Calculated properties

| Crystal | Symmetry | Functional | Result |
|---|---|---|---|
| ZnAuF6 | R-3 | r²SCAN | Vzz at the Zn nucleus -6.92 ×10²¹ V/m²; asymmetry parameter η of the Zn EFG tensor 0.20; magnitude of e²qQ/h at the Zn site 20.4 MHz; highest-frequency Zn NQR line 6.08 MHz; Vzz at the F nucleus 25.1 ×10²¹ V/m²; asymmetry parameter η of the F EFG tensor 0.16 |
| Ta2WRu5B2 | P4/mbm, #127 | r²SCAN | Vzz at the Ta nucleus -17.7 ×10²¹ V/m²; asymmetry parameter η of the Ta EFG tensor 0.61; magnitude of e²qQ/h at the Ta site 1358 MHz; highest-frequency Ta NQR line 280 MHz; Vzz at the W nucleus -17.2 ×10²¹ V/m²; asymmetry parameter η of the W EFG tensor 0.00 |